| compound | symmetry | case | theory | formation energy [eV per atom] |
|---|---|---|---|---|
| Ga2PAs | R3m | R3m order with 12% unlike pairs | DFT (PBE) | -0.35 |
| ordered Sc<sub>0.5</sub>In<sub>0.5</sub>N | R-3m | - | PET-MAD-S 1.6 (machine-learned potential) | -1.08 |